Computed values

| Formula | Space group | Case | Functional | Remark | Result |
|---|---|---|---|---|---|
| amorphous InGaZnO4 | - | Zn atom (bonded to 4 O; 3.28 Å from the defect) at interstitial H (charge +1; as a hydroxyl; nearest metals Ga at 2.5 Å, In at 2.6 Å, In at 2.7 Å, In at 2.9 Å and Ga at 2.9 Å) | r²SCAN | such values missed their lab check; a learned potential made the glass; includes a lasting rearrangement of the glass | quadrupole coupling C_Q of ⁶⁷Zn -29.0 MHz; field-gradient asymmetry η 0.70 |
| pristine (100) surface of TiN | - | reaction [C4H7O]* + Mo(cht)(CO)3 → [C4H7O]Mo(cht)(CO)2* + CO (Mo(cht)(CO)3 = tricarbonyl(cycloheptatriene)molybdenum) at a full inhibitor layer of butanal (bound by butanal → C4H7O* + ½ H2; 5.6 per nm²), less one molecule per cell,, 1.78 nm² cell | optB88-vdW//r2SCAN+rVV10 | not checked against measurements; the separated products may be too high | reaction energy (from the separated reactants to the separated products) 1.53 eV |
| CH4 adsorbed on Al/Ni-terminated NiAl(110) precovered with 8.5 CH3 per nm² | - | 0.94 nm² cell | rev-vdW-DF2 | - | C-H bond length within the adsorbate 1.10 Å |
| the gas-phase reaction TeH(OEt) → Te + EtOH | - | - | CCSD(T)//PBE0-D3(BJ) | not checked against measurements; spin-orbit coupling is treated only roughly | reaction enthalpy at 298 K 42.2 kJ/mol |
| adsorbed SiClF3 on the Ni-terminated (100) surface of δ-Ni2Si (axis convention b < a < c) | - | - | r2SCAN+rVV10//rev-vdW-DF2 | the same calculation in rev-vdW-DF2 missed its lab check on binding energies | harmonic free energy of adsorption at 10 Pa (200 °C) 0.53 eV; harmonic free energy of adsorption at 10 Pa (300 °C) 0.77 eV; harmonic free energy of adsorption at 10 Pa (400 °C) 1.00 eV |
| α-quartz SiO2 | P3221 | fluorine at the oxygen position paired with fluorine at the oxygen position, charge +1, spin 1/2, about C1 symmetry, nucleus: Si with 3 O at 1.59 to 1.60 Å, with the most spin | DD-PBE0 on HSE06 geometries | this charge is never the stable one | net spin on the atom (in its Voronoi cell) 0.416 electrons |
| homogeneous gas reaction Al(CH3)2Cl + H → Al(CH2)(CH3)Cl + H2 (abstraction by H) | - | - | r2SCAN-D4//ωB97X-D3(BJ) | the same calculation in ωB97M-V missed its lab check on activation energies | activation enthalpy at 298 K (from separated reactants, doublet path) 2.8 kJ/mol |
| wurtzite CoO(0001) with 5.7 bridging OH per nm² (a model of cobalt's native oxide) | - | reaction OH* + BuPO3H2 → O2P(OH)Bu* + H2O (BuPO3H2 = butylphosphonic acid), 1.40 nm² cell | rev-vdW-DF2//r2SCAN+rVV10 | not checked against measurements; this method nearly closes the oxide's gap | reaction energy (from the separated reactants to the adsorbed products) -2.29 eV; reaction energy (from the separated reactants to the separated products) -1.14 eV; desorption energy of the gaseous product 1.14 eV |
| gas-phase reaction Ga(OtBu)3 + HF → GaF(OtBu)2 + tBuOH | - | - | ωB97M-V | not checked against measurements; the saddle lies below the separated products; the reactants first form a complex; the barrier from the reactants' complex may be much higher | activation enthalpy at 298 K (one step, from separated reactants) -50.5 kJ/mol; Gibbs energy of activation at 298 K and 1 bar (one step, from separated reactants) -10 kJ/mol; Gibbs energy of activation at 500 K and 1 bar (one step, from separated reactants) 18 kJ/mol; Gibbs energy of activation at 700 K and 1 bar (one step, from separated reactants) 47 kJ/mol; activation entropy at 298 K and 1 bar (one step, from separated reactants) -136 J/(mol K) |
| gas-phase reaction ZrCl3(dmae) → ZrCl3 + dmae | - | dmae: 2-dimethylaminoethoxo | CCSD(T)//PBE0-D3(BJ) | not checked against measurements | bond dissociation enthalpy at 298 K 563.0 kJ/mol |
| 4H-SiC | - | bismuth at the carbon position, 4H polytype, hexagonal (h) C site, charge +1 | HSE06 (partly with r2SCAN force constants) + T-matrix | not checked against measurements; the defect's scattering is probably a little low; a weak resonance can come from the cell's size; from a small supercell, whose images affect the defect strongly | resonant phonon-scattering frequency 3.1 THz |
| amorphous In-Ga-Zn-O (In:Ga:Zn = 1:1:2) | - | Ga atom (neighbours O at 1.80, 1.83 and 1.87 Å; nearest metal Zn at 2.75 Å; 1.88 Å from the defect) with the most spin in its sphere at an O vacancy (charge +1; the missing O was bonded to 1 In, 1 Ga and 2 Zn; nearest metals Zn at 1.8 Å, Ga at 1.9 Å, In at 2.2 Å, Zn at 2.4 Å and In at 3.4 Å) | LAK on r2SCAN geometries | a learned potential made the glass; it may ionize in a larger cell; this form is never the stable one in HSE06 | net s spin on the atom (in its PAW sphere) 0.051 electrons; net p spin on the atom (in its PAW sphere) 0.074 electrons; net d spin on the atom (in its PAW sphere) 0.013 electrons |
| gaseous TaCl2(OtBu) | - | name: (tert-butoxo)dichlorotantalum | ωB97M-V//ωB97X-D3(BJ) | not checked against measurements; spin-contaminated | adiabatic electron affinity 0.73 eV |
| unsupported (-101) nanosheet comprising 8 cationic layers of m-ZrO2 (P21/c) | - | with 1 × (O replaced by 2 Cl) on each face per 35 Å² cell | one-shot HSE06 on r2SCAN+rVV10 orbitals and geometries | not checked against measurements; the k-mesh can miss a band edge | ionisation energy (mean of both faces) 9.10 eV; electron affinity (mean of both faces) 4.27 eV; calculated band gap (counting any surface states) 4.83 eV |
| HCOOH on p(2×1)-O/Mo(110), 0.5 ML O in threefold hollows | - | coverage 0.89 per nm², intact | r2SCAN+rVV10 | at best metastable, as a reacted form is lower in r2SCAN+rVV10 | shortest bond from adsorbate O to surface Mo 2.20 Å; shortest hydrogen bond (O-H···O, from the adsorbate's H to the acceptor) 1.44 Å; largest change in O-H bond length on adsorption 0.089 Å; largest change in C-O bond length on adsorption -0.068 Å; largest change in C-H bond length on adsorption -0.006 Å |
| Zn–Ba pair (neutral atoms, isolated) | - | lowest electronic state found, head-on collision, by centre-of-mass energy | scalar-relativistic ωB97M-V | not checked against measurements | distance of closest approach (at 1 eV) 2.780 Å; distance of closest approach (at 3 eV) 2.243 Å; distance of closest approach (at 10 eV) 1.786 Å; distance of closest approach (at 30 eV) 1.453 Å; distance of closest approach (at 100 eV) 1.133 Å; distance of closest approach (at 300 eV) 0.888 Å |
| bare, unpassivated (10-10) AlN | - | F atom (in F4W; bonded to W, and to Al of the surface; one of 2 alike) of reacted WF6 (split into F4W (on Al and N) and 2 × F (on Al)), coverage 1.08 per nm² | HSE06 ΔSCF on r2SCAN+rVV10 geometries | not checked against measurements; other products may be lower | core-level F 1s binding-energy shift (relative to F bonded to W in gaseous WF6) -2.95 eV |
| polar orthorhombic (Pca21) HfO2 with Ce on 6.25% of the cation sites | - | (111) film at +3% biaxial strain, one quasi-random Hf30Ce2O64 cell, uniform polarization reversal through the tetragonal structure | PBEsol | not checked against measurements; the tetragonal structure is distorted | switching barrier 27.3 meV per formula unit; energy of the reversed state relative to the start, with the dopants left in place -5.7 meV per formula unit; spontaneous polarization (half the charge switched along c) 42.2 μC/cm² |
| Ti (single atom) / free-standing pristine 1L 1T-TiS2 | - | where it lands, in a periodic sheet of 48 atoms | r2SCAN+rVV10 | - | work function (on the atom's side) 5.00 eV |
| W substituting for one Ru atom 2.3 Å beneath the stepped Ru(10-15) surface | - | - | r2SCAN+rVV10 on rescaled rev-vdW-DF2 geometries | the same calculation in rev-vdW-DF2 missed its lab check on pure metals | substitution energy (W taken from solid W, Ru returned to solid Ru) -0.59 eV; segregation energy (from the like site 3.9 Å deep, negative if this site is favored) -0.28 eV |
| amorphous Al2O3 surface bearing 7.2 OH groups per nm² | - | reaction O-H* + Mo(PhEt)2 → O-Mo(PhEt)(PhEt·H)* (Mo(PhEt)2 = bis(ethylbenzene)molybdenum) at a full inhibitor layer of ethanol (bound by EtOH + OH* → C2H5O* + H2O; 5.4 per nm²), 1.11 nm² cell, gas at 10 Pa | transition-state theory on HSE06-D3(BJ)//r2SCAN+rVV10 | not checked against measurements; a spectator ligand has slipped on or left its metal; crowded by its periodic images; from a constrained structure, not a true saddle; one patch of a glass that a learned potential made; the slab has a lower form; with estimated vibrations | log10 of the rate constant of the reaction from the adsorbed state in s⁻¹ (250 °C) -21.9 |
| zinc-blende InP | F-43m | antimony at the indium position, neutral, 1e20 defects/cm³, 300 K, relaxation-time approximation | HSE06 (partly with r2SCAN force constants) + T-matrix and Boltzmann transport | the same calculation in r2SCAN missed its lab check; from a small supercell, whose images affect the defect strongly; the force constants are rough | phonon frequency (below which 50% of the heat is carried) 2.2 THz; phonon mean free path (below which 50% of the heat is carried) 170 nm |
| gas-phase dissociative electron attachment e⁻ + SeH(iPr) → SeH + iPr⁻ | - | - | CCSD(T)//ωB97X-D3(BJ) | not checked against measurements | thermochemical threshold energy at 0 K 2.81 eV |
| AlH3(N(CH3)3) on Ir(111) | - | - | RPBE//rev-vdW-DF2 | the same calculation in rev-vdW-DF2 missed its lab check | adsorption energy (negative if bound) -3.33 eV; formation energy (against Al(s), CH4(g), NH3(g) and H2(g)) 0.04 eV |
| gaseous CoCl(CO)3 | - | name: tricarbonylchlorocobalt | ωB97M-V without VV10//ωB97X-D3(BJ) | not checked against measurements; a ground state's spin is unsure | mean static electronic polarizability 12.9 Å³ |
| wurtzite AlN with Sr on 12.5% of the cation sites and Ti on 12.5% of the cation sites | - | stress-free, one quasi-random Al36Sr6Ti6N48 cell, single domain | r²SCAN | the same calculation in r2SCAN+rVV10 missed its lab check | piezoelectric constant d33 6.3 pm/V; piezoelectric constant d31 -2.6 pm/V; piezoelectric constant d15 -3.6 pm/V; piezoelectric constant d33,f of a clamped film (along c) 4.34 pm/V |
| monoclinic As2Se3 | P21/c | La on As's site, on the 4e site with 3 Se neighbours at a mean 2.42 Å | r2SCAN+rVV10 | - | Bader charge of the La atom (defect charge +2) 1.82 e; Bader charge of the La atom (defect charge 0) 1.80 e |
| dissociation of adsorbed SiCH2CHCH2 into adsorbed CH2CHCH2 and an adsorbed Si atom on Si-terminated CoSi2(111) | - | - | harmonic transition-state theory on r2SCAN+rVV10//rev-vdW-DF2 | the same calculation in rev-vdW-DF2 missed its lab check on barriers | log10 of the forward rate constant in s⁻¹ (200 °C) 4.8; log10 of the forward rate constant in s⁻¹ (300 °C) 6.1; log10 of the forward rate constant in s⁻¹ (400 °C) 7.1; log10 of the backward rate constant in s⁻¹ (300 °C, per site at unit coverages) 7.5 |
| the gas-phase dissociative electron attachment e⁻ + Si3Cl8 → Si(SiCl3)Cl2 + SiCl3⁻ | - | parent molecule: octachlorotrisilane | B2GP-PLYP-D3(BJ)//ωB97X-D3(BJ) | not checked against measurements | thermochemical threshold energy at 0 K 0.37 eV |
| cubic GaAs | F-43m | Ga-site Cd at the (111) ESF, charge -1 | r2SCAN (VASP) | not checked against measurements; uncertain by about 0.005 eV from the potential step across the fault | segregation energy (on the site nearest the fault plane, negative if bound, from the side of the polar fault on which the guest's energy is lower) 0.000 eV; segregation energy (on the lowest site near the fault, negative if bound, from the side of the polar fault on which the guest's energy is lower) -0.025 eV |
| gaseous ZrEtCl2 | - | name: dichloro(ethyl)zirconium | B2GP-PLYP-D3(BJ)//ωB97X-D3(BJ) | not checked against measurements | vertical ionization energy 6.85 eV; adiabatic ionization energy 6.74 eV; vertical electron affinity 0.55 eV |
| clean copper (111) surface | - | reaction RuO4 → RuO4* (between the inhibitors) at a full inhibitor layer of benzotriazole (bound by benzotriazole → C6H4N3* + ½ H2; 4.7 per nm²), 1.48 nm² cell | r2SCAN+rVV10 | not checked against measurements; the inhibitors move aside, over an unknown barrier | reaction energy (from the separated reactants to the adsorbed products) -3.14 eV |